Calculated properties

Mg4Zn3O7 (R3m) by PBEsol+U (remark: doubtful: it includes the strain energy of another functional's geometry) → energy relative to the R-3m order with 14% unlike pairs -1.403 meV/atom